Calculated properties

When ordered HgS₀.₂₅Se₀.₂₅Te₀.₅ [P3m1, No. 156] is calculated with Stillinger-Weber (force field), the B0 is 49 GPa.
When Mn₅MoO₈ [C2, No. 5] is calculated with PBE+U, the net magnetization is 0.36 μB per atom.
We ran GGA-PBE on BaCa₂Ti₃O₉ [Cmmm, No. 65] (remark: doubtful) and found that its reciprocal of the direction-averaged inverse hole effective mass is 1.191 m0.
We ran r²SCAN on Ge2SeTe [Cm] and found that its computed bandgap energy is 0.62 eV.
We ran PBE+D3(BJ) on PbCa3O4 [C2/m] and found that its electron effective mass is 1.51 m0.
We ran revTPSS on PdNi₃Ag₂Sn₂ [Pm, No. 6] (under biaxial strain of +0.75% in the (010) plane) and found that its computed bandgap energy is 0.00 eV.
When ordered In₀.₂₅Ga₀.₇₅Se [P3m1, No. 156] is calculated with PET-OMat-S+D3(BJ) (machine-learned potential), the B0 is 31 GPa.
When Al2ScInN4 [R3m] is calculated with PET-OMAD-S (machine-learned potential), the G_Hill is 132.7 GPa, the VRH Young's modulus is 331.5 GPa, the C11 is 427.3 GPa, the C12 is 151.3 GPa, the C13 is 86.04 GPa and the C33 is 480.5 GPa.